Simulation summary

Ni2Pt2Al3Si5 [Fmm2, #42] | DFT-HSE06 (remark: doubtful: it includes the strain energy of another functional's geometry) | enthalpy of formation -0.65 eV atom⁻¹
BaGe2Sb2 [C2/m, #12] | SevenNet-0 (machine-learned potential) | atomic volume 31.7 A^3/atom
(10-10) SrNiCu2 surface [R-3m, #166], 4.7 Å film | DFT-r2SCAN | near-Fermi-level density of states (DOS, window half-width ≈ 0.2 eV) 0.490 states/eV per atom
Nb2Ru [I4/mmm, #139] | optB88-vdW | near-Fermi-level density of states (DOS, window half-width ≈ 0.2 eV) 0.959 states/eV per atom | mean Fermi speed 4.147 10⁵ m/s
BaLaAl2Ge2 [P-3m1] | DFT-r2SCAN | near-Fermi-level density of states (DOS, window half-width ≈ 0.2 eV) 0.401 states/eV per atom
YClBr2 [C2/m, #12] | PET-MAD-S 1.6+D3(BJ) (machine-learned potential) | incompressibility 10 GPa
(0 1 0) SrInSn4 surface [Immm, #71], 14.0 Å film | DFT-r2SCAN | electron work function 4.08 eV
Nb3Co3GeSi2 [P-6, #174], Ga substitutional on Si (next to 3 Co and 6 Nb), 16.7% Ga | DFT-PBEsol | total magnetization of the cell 3.686 μB | largest on-site spin moment 0.404 μB
Ta2Rh2In [I4/mmm], (001) surface, 8.4 Å film | DFT-r2SCAN | near-Fermi-level density of states (DOS, window half-width ≈ 0.2 eV) 1.041 states/eV per atom
TiNbW2N4 [Amm2], C substituting for N (next to 2 Nb, 1 Ti and 3 W), 1 in 12 | DFT-PBEsol | substitutional energy 0.56 eV
Sc7SnO12 [P1, #1], middle pair | DFT-HSE06 | theoretical widest DOS gap near the Fermi level E_F 2.903 eV | theoretical highest occupied to lowest unoccupied eigenvalue gap 2.475 eV
(11-20) In2TeSe surface [R-3m, #166], 8.5 Å film | DFT (LDA) (remark: doubtful) | electron work function 4.46 eV
Ca2PtAu [Fm-3m, #225], Zr substitutional on Ca, 1 in 16 | HISS | near-Fermi-level density of states (DOS, window half-width ≈ 0.4 eV) 0.406 states/eV per atom
perovskite SrFeO3, neutral vacant O site, 35-atom cell | DFT-r2SCAN | average nearest-neighbor outward relaxation at the defect site 0.079 Å | largest displacement of a host atom 0.193 Å
BaAg2O2 [I41/amd, #141] | DFT-r2SCAN | lattice parameter a 5.856 Å | cell length c 10.81 Å | density 6.901 g/cm^3 | avg. NN distance r_NN 2.178 Å | average distance from Ag to its 2 nearest neighbors 2.077 Å
ScTaO4 [Pmn21, #31] | mTASK (remark: doubtful) | direction-averaged hole mass m_h (harmonic mean) 4.599 m0
Ru2CuAl6 [C2/m], (100) surface, 12.5 Å film | DFT-PBEsol | electron work function 3.96 eV
(1 0 0) Mg2Cd3S5 surface [I-4m2, #119], 8.2 Å film | SOGGA | E_vac − E_VBM 6.05 eV
MnPt3O8, two-dimensional crystal | LDA+U | largest on-site spin moment 3.118 μB
YNbN2O [Pmc21, #26] | DFT-HSE06 | theoretical smallest direct gap 3.344 eV
Ga3Al5P6As2 [Pm, #6], neutral vacant P site (site 1 of 6), 32-atom cell | mBEEF | theoretical widest DOS gap near the Fermi level E_F 0.871 eV | theoretical highest occupied to lowest unoccupied eigenvalue gap 0.000 eV
LaYSbBi [R3m, #160] | DFT-HSE06 | near-Fermi-level density of states (DOS, window half-width ≈ 0.4 eV) 0.111 states/eV per atom
Ni2CuAl5 [R3m, #160] | DFT-PBEsol | wavenumber of the lowest-lying optical phonon at the Brillouin zone centre (negative if imaginary) 60.57 1/cm
BiIn2SbTe6 [Pm, #6], two-dimensional crystal, 1 layer | r²SCAN+D3(BJ) (remark: doubtful) | E_vac − E_CBM 4.65 eV